DFT results

formula  symmetry  system  method  remark  result
GaP  F$\bar{4}$3m, cubic  Ni substituting for Ga at the Ga-core 60° perfect dislocation, Burgers vector 1/2⟨110⟩, line along ⟨110⟩, glide plane (111), core structure: glide set, with a 5/7 ring and a single period, one defect per 15.4 Å of line  r2SCAN meta-GGA  this method missed its lab check in Si  binding energy to the dislocation (positive if they attract, Fermi level 0.22 eV above the valence band) 0.92 eV; binding energy to the dislocation (positive if they attract, Fermi level 1.11 eV above the valence band) 0.82 eV
VN  Fm$\bar{3}$m, cubic  under (001)[110] shear, all other stress components relaxed  r2SCAN meta-GGA  in r2SCAN the structure is unstable, or nearly so, even before it's strained; run without spin, though a magnetic state lies lower at the highest stress  strain normal to the plane (at 1.4% shear strain) 0.0 %; strain normal to the plane (at 3.5% shear strain) 0.0 %; strain normal to the plane (at 7% shear strain) 0.2 %; strain normal to the plane (at 10.5% shear strain) 0.4 %; strain normal to the plane (at 14% shear strain) 0.6 %; strain normal to the plane (at 17.5% shear strain) 0.9 %